Task: estimate the B2GP-PLYP-D3(BJ)//ωB97X-D3(BJ) result for the CF3 + CN dissociation channel of the isolated CF3CN molecule (parent molecule: trifluoroacetonitrile) (remark: not checked against measurements).
Answer: bond dissociation energy (BDE) at 0 K 4.92 eV

Task: estimate the PBE0-D3(BJ)//ωB97X-D3(BJ) result for the gas-phase dissociation AlMe2(OMe) → AlMe2 + OCH3 (remark: not checked against measurements).
Answer: bond dissociation energy (BDE) at 0 K 4.71 eV

Q: What does PBE0-D3(BJ)//ωB97X-D3(BJ) give for the gas-phase dissociation Rh(MeCp)(cod) → Rh(cod) + MeCp (cod: 1,5-cyclooctadiene) (remark: not checked against measurements)?
A: The bond dissociation energy (BDE) at 0 K is 3.83 eV.

Task: estimate the ωB97M-V//ωB97X-D3(BJ) result for the gas-phase dissociation Ti(MeCp)I3 → TiI3 + MeCp (remark: not checked against measurements; the double hybrid and the other functionals disagree).
Answer: bond dissociation energy (BDE) at 0 K 3.16 eV